Ga2TeSe (#160) | PBE+D4 | volume per atom 26.8 A^3/atom
W3VS2Se6 (#6) | DFT-PBE (remark: doubtful) | density of states within about 0.4 eV of the Fermi energy 0.266 states/eV per atom
LiVO2 (#166), -3% uniaxial deformation along [0001], cell otherwise fixed | DFT-PBEsol | avg. NN distance rNN 1.992 angstrom | shortest V–neighbor distance in the first coordination shell 1.984 angstrom | longest V–neighbour distance in the first coordination sphere 1.984 angstrom
β-cuprous iodide (#186) | hybrid DFT (HSE06) | calculated energy band gap 2.74 eV [experiment: CuI (F-43m): band gap 3.0 eV (approximate)]
IrCo (#194) | DFT-PBE (remark: not the ground state) | density of states within about 0.2 eV of the Fermi energy 1.401 states/eV per atom | mean carrier speed at the Fermi energy 3.132 10⁵ m/s | spin polarisation in the vicinity of the Fermi level -14.57 % | maximum spin magnetic moment on a single atom 1.530 Bohr magnetons
NaCl-type silver(I) iodide | DFT-PBE (remark: doubtful) | direction-averaged hole mass mh (harmonic mean) 0.434 mₑ
KNaTa2O6 (#123), (110) biaxial strain, ε∥ = +2.4%, ε⊥ = 0 | PBE0@PBE | calculated energy band gap 4.47 eV
chromium diselenide, 2D sheet | revPBE | net spin moment 0.71 μ_B/atom